Simulation summary

Calculations on Ta3Nb2C5 in C2/m, No. 12 with DFT-LDA yield a unit cell dimension a of 10.39 Å, a lattice constant b of 3.128 Å and a c-axis lattice parameter of 7.669 Å.
Calculations on a Si-on-Al substitution (Si_Al) (site 2 of 4) in YGaAl4N6 in Cm, No. 8 (1 out of 8) with DFT (PBE) yield a unit cell dimension a of 17.28 Å, a lattice constant b of 3.219 Å, a c-axis lattice parameter of 5.139 Å, a mean distance between the dopant and its 4 nearest neighbours of 1.834 Å and a lattice volume change on a per-atom basis of -0.314 %.
With DFT (PBEsol), we obtain for a substitutional Au dopant (Au_Ni) in face-centered cubic Ni (1 out of 27) a unit cell dimension a of 3.492 Å, a mean distance between the dopant and its 12 nearest neighbours of 2.523 Å and a lattice volume change on a per-atom basis of 2.594 %.
With DFT (PBE), we obtain for a (11-20) film of WN (about 7 Å thick) a unit cell dimension a of 2.905 Å, a lattice constant b of 4.969 Å, a mean nearest-neighbor separation of 2.140 Å and a vertical height h between the lowest and highest atoms of 5.588 Å.
With DFT (PBEsol), we obtain for B2CS in R3m, No. 160 a unit cell dimension a of 2.892 Å and a c-axis lattice parameter of 14.74 Å.
Calculations on a Mn-on-Co substitution (Mn_Co) in Co3NiSi8 in Pm-3m, No. 221 (1 out of 6) with DFT (PBEsol) yield a unit cell dimension a of 5.336 Å, a mean distance between the dopant and its 8 nearest neighbours of 2.312 Å and a lattice volume change on a per-atom basis of 0.798 %.
With DFT (PBE), we obtain for Pb2Be2MgS5 in C2/m, No. 12 a unit cell dimension a of 15.84 Å, a lattice constant b of 3.651 Å, a c-axis lattice parameter of 10.46 Å, a crystallographic density Dx of 4.160 g/cm^3, a mean nearest-neighbor separation of 2.292 Å and a β (conventional cell) of 125.5 degrees.
Calculations on a 2D form of GeBiSbSe4 with DFT (PBEsol) yield a unit cell dimension a of 3.989 Å and a vertical height h between the lowest and highest atoms of 10.34 Å.
Calculations on a Bi-on-Se substitution (Bi_Se) (site 3 of 3) in Ge4SSe3 in Pm, No. 6 (16.7% Bi-doped) with rev-vdW-DF2 yield a unit cell dimension a of 4.247 Å, a lattice constant b of 3.914 Å, a c-axis lattice parameter of 11.51 Å, a mean distance between the dopant and its 3 nearest neighbours of 2.899 Å and a lattice volume change on a per-atom basis of 4.718 %.
Calculations on Al2NP in R3m, No. 160 with DFT (PBEsol) yield a unit cell dimension a of 3.448 Å, a c-axis lattice parameter of 17.43 Å, a crystallographic density Dx of 2.748 g/cm^3, a mean nearest-neighbor separation of 2.027 Å and a minimum interatomic distance of 1.901 Å.
Calculations on Zn substituting for Pt (next to 4 Bi, 3 Lu and 1 Sc) in LuScPt2Bi2 in R3m (1 in 8) with DFT (r2SCAN) yield a unit cell dimension a of 4.649 Å, a c-axis lattice parameter of 22.86 Å, a mean distance between the dopant and its 8 nearest neighbours of 2.897 Å and a lattice volume change on a per-atom basis of 1.231 %.
Calculations on a Li-on-Hg substitution (Li_Hg) in CdHgTe2 in P3m1, No. 156 (1 out of 9) with DFT (PBEsol) yield a unit cell dimension a of 4.572 Å, a c-axis lattice parameter of 7.517 Å, a mean distance between the dopant and its 4 nearest neighbours of 2.700 Å and a lattice volume change on a per-atom basis of -1.412 %.
With DFT (r2SCAN), we obtain for a Zr-on-Li substitution (Zr_Li) in B2 LiHg (1 out of 16) a unit cell dimension a of 3.317 Å, a mean distance between the dopant and its 8 nearest neighbours of 2.939 Å and a lattice volume change on a per-atom basis of 2.108 %.
Calculations on a Ga-on-Ge substitution (Ga_Ge) in WGeSi in I4mm, No. 107 (1 out of 9) with DFT (PBE) yield a unit cell dimension a of 3.283 Å, a c-axis lattice parameter of 8.099 Å, a mean distance between the dopant and its 10 nearest neighbours of 2.697 Å and a lattice volume change on a per-atom basis of -0.003 %.
With DFT (PBE), we obtain for RbAuBr3 in C2/m, No. 12 a unit cell dimension a of 12.92 Å, a lattice constant b of 7.491 Å, a c-axis lattice parameter of 8.507 Å, a crystallographic density Dx of 4.743 g/cm^3, a mean nearest-neighbor separation of 2.699 Å and a β (conventional cell) of 117.4 degrees.
Calculations on ThPd4Al8 in C2/m, No. 12 with DFT (r2SCAN) yield a unit cell dimension a of 10.40 Å, a lattice constant b of 8.882 Å and a c-axis lattice parameter of 5.403 Å.
With PBE+D3(BJ), we obtain for Mo substituting for Nb in LuNbSe4 in P-6m2 (under -1% of biaxial strain in the (0001) plane, 1 in 4) a unit cell dimension a of 3.492 Å, a c-axis lattice parameter of 12.98 Å, a mean distance between the dopant and its 6 nearest neighbours of 2.571 Å and a lattice volume change on a per-atom basis of -0.463 %.
Calculations on YAlN2 in R-3m, No. 166 with DFT (PBEsol) yield a unit cell dimension a of 3.195 Å, a c-axis lattice parameter of 15.30 Å, a crystallographic density Dx of 5.300 g/cm^3, a mean nearest-neighbor separation of 2.201 Å and a minimum interatomic distance of 2.156 Å.
With DFT (PBEsol), we obtain for rock-salt RbF in Fm-3m a unit cell dimension a of 5.610 Å. Experiment gives RbF (Fm-3m) a = 5.64 Å (cF8).
With DFT-LDA, we obtain for an Al-on-Cd substitution (Al_Cd) in NaCl-type CdS (1 out of 16) a unit cell dimension a of 5.324 Å, a mean distance between the dopant and its 6 nearest neighbours of 2.475 Å and a lattice volume change on a per-atom basis of -0.902 %.
Calculations on RuFeCTe in Pmn21, No. 31 with PBE+D3(BJ) yield a unit cell dimension a of 2.938 Å, a lattice constant b of 8.085 Å, a c-axis lattice parameter of 5.246 Å, a crystallographic density Dx of 7.902 g/cm^3, a mean nearest-neighbor separation of 2.174 Å and an average interlayer spacing of 8.085 Å.
Calculations on In2Al4N5P in P3m1, No. 156 with DFT (PBEsol) yield a unit cell dimension a of 3.352 Å and a c-axis lattice parameter of 16.59 Å.
With DFT (PBE), we obtain for GaAl3N4 in Pm, No. 6 a unit cell dimension a of 5.087 Å, a lattice constant b of 3.152 Å, a c-axis lattice parameter of 5.458 Å, a crystallographic density Dx of 3.921 g/cm^3, a mean nearest-neighbor separation of 1.910 Å and a β (conventional cell) of 90.04 degrees.
Calculations on an O-on-N substitution (O_N) in HfNbCN in P3m1, No. 156 (1 out of 9) with DFT (PBEsol) yield a unit cell dimension a of 3.096 Å, a c-axis lattice parameter of 5.407 Å, a mean distance between the dopant and its 6 nearest neighbours of 2.294 Å and a lattice volume change on a per-atom basis of 0.096 %.
With DFT (PBE), we obtain for TiTaAl6 in P4/mmm a unit cell dimension a of 3.847 Å and a c-axis lattice parameter of 8.617 Å.
With DFT (PBE), we obtain for Sc substituting for Ti in Mn2TiSnO6 in R3 (1 in 4) a unit cell dimension a of 5.293 Å, a c-axis lattice parameter of 14.42 Å, a mean distance between the dopant and its 6 nearest neighbours of 2.138 Å and a lattice volume change on a per-atom basis of -0.034 %.
Calculations on Al3P2Sb in I-4m2 with DFT (PBEsol) yield a unit cell dimension a of 4.030 Å, a c-axis lattice parameter of 17.07 Å, a crystallographic density Dx of 3.169 g/cm^3, a mean nearest-neighbor separation of 2.436 Å and a P–neighbour distance averaged over the 4 closest atoms of 2.403 Å.
With DFT (PBEsol), we obtain for an Al-on-Cd substitution (Al_Cd) (site 3 of 3) in CdZnTe2 in P3m1, No. 156 (1 out of 9) a unit cell dimension a of 4.446 Å, a c-axis lattice parameter of 21.80 Å, a mean distance between the dopant and its 4 nearest neighbours of 2.655 Å and a lattice volume change on a per-atom basis of 0.131 %.
With PBE+D3(BJ), we obtain for an As-on-Se substitution (As_Se) in In4Te2SeS in P3m1, No. 156 (1 out of 4) a unit cell dimension a of 4.150 Å, a c-axis lattice parameter of 16.49 Å, a mean distance between the dopant and its 3 nearest neighbours of 2.630 Å and a lattice volume change on a per-atom basis of -1.026 %.
Calculations on W2Mo2SSe7 in Cm, No. 8 with PBE+D3(BJ) yield a unit cell dimension a of 26.02 Å, a lattice constant b of 3.262 Å and a c-axis lattice parameter of 5.647 Å.
Calculations on Li2CdSiO4 in C2/m, No. 12 (-2.4% biaxial strain in the (001) plane, indexed on the ordered cell) with DFT (PBEsol) yield a unit cell dimension a of 9.440 Å, a lattice constant b of 2.759 Å and a c-axis lattice parameter of 5.758 Å.
Calculations on MnFe2Pd2Ni7 in Pm, No. 6 with DFT (PBE) yield a unit cell dimension a of 5.175 Å, a lattice constant b of 3.618 Å, a c-axis lattice parameter of 8.154 Å and a β (conventional cell) of 108.5 degrees.